(110)-oriented tetragonal CrZn$_{4}$ surface (space group #87), slab thickness = 12.6 Å | HSE12s (remark: doubtful: it includes the strain energy of another functional's geometry) | E$_{surf}$: 0.9 J m-2
(110)-oriented tetragonal RuPt surface (space group #129), slab thickness = 5.7 Å | BEEF-vdW (remark: doubtful: it includes the strain energy of another functional's geometry) | E$_{surf}$: 2.4 J m-2
(010)-oriented orthorhombic V$_{5}$Ge surface (space group #65), slab thickness = 6.1 Å | MACE-MPA-0 (machine-learned potential) | E$_{surf}$: 2.8 J m-2
(110)-oriented CaF2-type iron disilicide surface, slab thickness = 3.8 Å | r²SCAN+rVV10 (remark: doubtful: it includes the strain energy of another functional's geometry) | E$_{surf}$: 1.8 J m-2
(100)-oriented tetragonal V$_{7}$Ge surface (space group #139), slab thickness = 4.2 Å | vdW-DF2 (remark: doubtful: it includes the strain energy of another functional's geometry) | E$_{surf}$: 1.8 J m-2
(10-10)-oriented rhombohedral Sc$_{2}$SiTe surface (space group #166), slab thickness = 5.7 Å | r²SCAN+SOC (remark: doubtful: it includes the strain energy of another functional's geometry) | E$_{surf}$: 1.2 J m-2
(100)-oriented tetragonal SrZnBiSb surface (space group #139), slab thickness = 6.7 Å | HISS+SOC (remark: doubtful: it includes the strain energy of another functional's geometry) | E$_{surf}$: 0.6 J m-2
(0001)-oriented rhombohedral ScPt$_{2}$Zn$_{2}$Ga$_{2}$ surface (space group #166), slab thickness = 20.7 Å | r²SCAN+SOC (remark: doubtful: it includes the strain energy of another functional's geometry) | E$_{surf}$: 1.3 J m-2